Simulation summary

crystal, space group, theory, result
Ta4WRh, P4/mmm, r2SCAN, ε2 at 3 eV excluding the intraband (Drude) term 16; ε2 at 5 eV excluding the intraband (Drude) term 15
Ni₅InSi, #123, r2SCAN, ε2 at 0.5 eV excluding the intraband (Drude) term 70; ε2 at 0.75 eV excluding the intraband (Drude) term 61; ε2 at 1 eV excluding the intraband (Drude) term 41; ε2 at 1.25 eV excluding the intraband (Drude) term 47; ε2 at 1.5 eV excluding the intraband (Drude) term 33; ε2 at 2 eV excluding the intraband (Drude) term 16
SrPtN, P42/mmc, r2SCAN, ε2 at 3 eV excluding the intraband (Drude) term 3.5; ε2 at 5 eV excluding the intraband (Drude) term 3.8
Ti₃MoAl, #63, r2SCAN, ε2 at 0.5 eV excluding the intraband (Drude) term 79; ε2 at 0.75 eV excluding the intraband (Drude) term 60; ε2 at 1 eV excluding the intraband (Drude) term 47; ε2 at 1.25 eV excluding the intraband (Drude) term 41; ε2 at 1.5 eV excluding the intraband (Drude) term 38; ε2 at 2 eV excluding the intraband (Drude) term 27
CuZnTe₂, #122, r2SCAN+rVV10, ε2 at 0.5 eV excluding the intraband (Drude) term 14; ε2 at 0.75 eV excluding the intraband (Drude) term 22; ε2 at 1 eV excluding the intraband (Drude) term 8.0; ε2 at 1.25 eV excluding the intraband (Drude) term 3.8; ε2 at 1.5 eV excluding the intraband (Drude) term 1.9; ε2 at 2 eV excluding the intraband (Drude) term 0.72
Y2Ni12P7, P-3, r2SCAN, ε2 at 3 eV excluding the intraband (Drude) term 11; ε2 at 5 eV excluding the intraband (Drude) term 6.7
BaMn₂C₂, #139, r2SCAN, ε2 at 0.5 eV excluding the intraband (Drude) term 17; ε2 at 0.75 eV excluding the intraband (Drude) term 8.5; ε2 at 1 eV excluding the intraband (Drude) term 9.7; ε2 at 1.25 eV excluding the intraband (Drude) term 8.8; ε2 at 1.5 eV excluding the intraband (Drude) term 14; ε2 at 2 eV excluding the intraband (Drude) term 13
Li4Ag4Au, I4/mmm, r2SCAN, ε2 at 3 eV excluding the intraband (Drude) term 1.8; ε2 at 5 eV excluding the intraband (Drude) term 3.5
LiSnN, #12, r2SCAN+rVV10, ε2 at 0.5 eV excluding the intraband (Drude) term 0.43; ε2 at 0.75 eV excluding the intraband (Drude) term 3.3; ε2 at 1 eV excluding the intraband (Drude) term 5.2; ε2 at 1.25 eV excluding the intraband (Drude) term 6.5; ε2 at 1.5 eV excluding the intraband (Drude) term 7.7; ε2 at 2 eV excluding the intraband (Drude) term 7.5
MgAg4Ga3, C2/m, r2SCAN, ε2 at 0.5 eV excluding the intraband (Drude) term 122; ε2 at 0.75 eV excluding the intraband (Drude) term 69; ε2 at 1 eV excluding the intraband (Drude) term 51; ε2 at 1.25 eV excluding the intraband (Drude) term 35; ε2 at 1.5 eV excluding the intraband (Drude) term 24; ε2 at 2 eV excluding the intraband (Drude) term 16
ScPt, #63, r2SCAN, ε2 at 3 eV excluding the intraband (Drude) term 6.3; ε2 at 5 eV excluding the intraband (Drude) term 15
Ti₃Ru₅P₄, #6, r2SCAN, ε2 at 3 eV excluding the intraband (Drude) term 19; ε2 at 5 eV excluding the intraband (Drude) term 11
Ce₄NbO₁₀, #166, r2SCAN+U, ε2 at 0.5 eV excluding the intraband (Drude) term 0.75; ε2 at 0.75 eV excluding the intraband (Drude) term 0.17; ε2 at 1 eV excluding the intraband (Drude) term 0.34; ε2 at 1.25 eV excluding the intraband (Drude) term 0.42; ε2 at 1.5 eV excluding the intraband (Drude) term 0.18; ε2 at 2 eV excluding the intraband (Drude) term 0.13
TbCo3B2, P6/mmm, r2SCAN, ε2 at 3 eV excluding the intraband (Drude) term 12; ε2 at 5 eV excluding the intraband (Drude) term 9.5
BiSn2Te3, Immm, r2SCAN+rVV10, ε2 at 3 eV excluding the intraband (Drude) term 9.6; ε2 at 5 eV excluding the intraband (Drude) term 1.7
LuNi, Pnma, r2SCAN, ε2 at 0.5 eV excluding the intraband (Drude) term 46; ε2 at 0.75 eV excluding the intraband (Drude) term 57; ε2 at 1 eV excluding the intraband (Drude) term 34; ε2 at 1.25 eV excluding the intraband (Drude) term 33; ε2 at 1.5 eV excluding the intraband (Drude) term 28; ε2 at 2 eV excluding the intraband (Drude) term 20
β-LaNiSb₃, -, r2SCAN, ε2 at 3 eV excluding the intraband (Drude) term 13; ε2 at 5 eV excluding the intraband (Drude) term 9.1
Ba₂Ni₃Si₅, #72, r2SCAN, ε2 at 0.5 eV excluding the intraband (Drude) term 25; ε2 at 0.75 eV excluding the intraband (Drude) term 17; ε2 at 1 eV excluding the intraband (Drude) term 20; ε2 at 1.25 eV excluding the intraband (Drude) term 21; ε2 at 1.5 eV excluding the intraband (Drude) term 19; ε2 at 2 eV excluding the intraband (Drude) term 14
Y₃Rh₉Sn₃Ge₂, #189, r2SCAN, ε2 at 3 eV excluding the intraband (Drude) term 13; ε2 at 5 eV excluding the intraband (Drude) term 11
Ti₄Co₅Al, #123, r2SCAN, ε2 at 0.5 eV excluding the intraband (Drude) term 47; ε2 at 0.75 eV excluding the intraband (Drude) term 20; ε2 at 1 eV excluding the intraband (Drude) term 10; ε2 at 1.25 eV excluding the intraband (Drude) term 12; ε2 at 1.5 eV excluding the intraband (Drude) term 14; ε2 at 2 eV excluding the intraband (Drude) term 20
Mg₆Ag₁₀Zn, #162, r2SCAN, ε2 at 3 eV excluding the intraband (Drude) term 3.8; ε2 at 5 eV excluding the intraband (Drude) term 2.8
Mg₃Ni₄In, #123, r2SCAN, ε2 at 3 eV excluding the intraband (Drude) term 10; ε2 at 5 eV excluding the intraband (Drude) term 5.1
LaIrSn, #62, r2SCAN, ε2 at 0.5 eV excluding the intraband (Drude) term 49; ε2 at 0.75 eV excluding the intraband (Drude) term 47; ε2 at 1 eV excluding the intraband (Drude) term 43; ε2 at 1.25 eV excluding the intraband (Drude) term 33; ε2 at 1.5 eV excluding the intraband (Drude) term 20; ε2 at 2 eV excluding the intraband (Drude) term 13
L21 CeCu₂In, -, r2SCAN, ε2 at 3 eV excluding the intraband (Drude) term 11; ε2 at 5 eV excluding the intraband (Drude) term 9.8